According to r2SCAN+rVV10, a surface Al atom (bonded to 2 F and O, and to Cl of the adsorbate; 0.2 Å above the adsorbate-free surface's top heavy atom) beside reacted SiHCl3 (split into Cl2HSi (on O) and Cl (on Al)) on a-Al2O3 (7.2 F/nm²) (θ = 0.90 nm⁻²) (remark: one small patch, and a learned potential made the glass; the surface is metastable, as it has a lower form; other products may be lower) has an Al-F bond length (min) of 1.65 Å, a longest Al–F bond of 1.80 Å, a d(Al–O) of 1.80 Å and a length of the Al-Cl bond to the adsorbed species of 2.09 Å.